Simulation summary

1. Cd2 I2 Te1 [R-3m]: r2SCAN+D4 modulus of rigidity 12 GPa, Young's modulus E 30 GPa
2. Mo1 Re1 V2 [Fm-3m]: r²SCAN modulus of rigidity 118 GPa, Young's modulus E 310 GPa
3. ErLuH2O2 [P-4m2]: r²SCAN modulus of rigidity 86 GPa, Young's modulus E 215 GPa
4. Bi1 Co1 O9 Sr2 Ti2 [P-3m1]: r2SCAN+rVV10 modulus of rigidity 102 GPa, Young's modulus E 263 GPa
5. Cu3 Nb1 [P4/nmm]: r²SCAN modulus of rigidity 45 GPa, Young's modulus E 124 GPa
6. Se5 Si1 Te1 W2 [P2]: r2SCAN+rVV10 modulus of rigidity 14 GPa, Young's modulus E 36 GPa
7. half-Heusler NbCoSb: r²SCAN modulus of rigidity 58 GPa, Young's modulus E 156 GPa
8. B2 Mo1 [R-3m]: GGA-PBEsol modulus of rigidity 203 GPa, Young's modulus E 502 GPa; vs lab value: B2 Mo1 (phase not stated): Young's modulus = 569 GPa
9. Br3 Cs1 Mg1 [Pm-3m]: r²SCAN modulus of rigidity 18 GPa, Young's modulus E 44 GPa
10. Ti2MnNi3Sb3 [C2]: r²SCAN modulus of rigidity 66 GPa, Young's modulus E 169 GPa
11. Al1 N2 Si1 Ti4 [Amm2]: r²SCAN modulus of rigidity 93 GPa, Young's modulus E 236 GPa
12. Li6ZnO4 [P42/nmc]: r²SCAN modulus of rigidity 66 GPa, Young's modulus E 160 GPa
13. Cd1 Se3 Zn2 [Cmc21]: r2SCAN+rVV10 modulus of rigidity 23 GPa, Young's modulus E 61 GPa
14. In2 K1 Se3 Te1 Tl1 [C2/c]: r2SCAN+rVV10 modulus of rigidity 7 GPa, Young's modulus E 20 GPa
15. Cu2 Ga1 Mg1 [P63/mmc]: r²SCAN modulus of rigidity 59 GPa, Young's modulus E 147 GPa
16. As3 Sc4 Se1 [Pm-3m]: r²SCAN modulus of rigidity 64 GPa, Young's modulus E 156 GPa
17. As4 Be1 Ge2 Zn1 [I-42m]: r²SCAN modulus of rigidity 51 GPa, Young's modulus E 124 GPa
18. Bi2 Cu3 La3 Sb2 [I213]: r²SCAN modulus of rigidity 46 GPa, Young's modulus E 114 GPa
19. Li4B3C5 [Pmm2]: r²SCAN modulus of rigidity 139 GPa, Young's modulus E 328 GPa
20. La1 O6 Sb1 Si1 [P-6c2]: r²SCAN modulus of rigidity 63 GPa, Young's modulus E 168 GPa
21. As2 Mg1 Zn2 [I41/acd]: r2SCAN+rVV10 modulus of rigidity 30 GPa, Young's modulus E 78 GPa
22. ScTi2B6 [P6/mmm]: r²SCAN modulus of rigidity 250 GPa, Young's modulus E 555 GPa
23. Nb1 O4 Ta1 [Cmmm]: r²SCAN modulus of rigidity 107 GPa, Young's modulus E 283 GPa
24. alpha-quartz GeO2 [P3121]: r²SCAN modulus of rigidity 27 GPa, Young's modulus E 67 GPa; vs lab value: GeO2 (amorphous, vitreous): shear modulus = 18.9 GPa (77 K), Young's modulus = 43.3 GPa (298 K)